Simulation summary

Formula	Case	Theory	Remark	Post-relaxation distance from the vacant lattice site to the closest N [angstrom]	Post-relaxation distance from the vacant lattice site to the closest Ir [angstrom]	Post-relaxation distance from the vacant lattice site to the closest Al [angstrom]
short-circuited IrAl(110)/wurtzite AlN(0001)/IrAl(110) capacitor	8 cation planes thick, CsCl-type IrAl strained to fit the film, abrupt single-domain model, polarized from bottom to top, with one N vacancy in the outermost layer at the bottom interface, one per 83 Å², neutral cell	r2SCAN+rVV10	not checked against measurements; the electrode is strained by up to 5.8%; an electrode reconstructed	2.84	1.49	1.63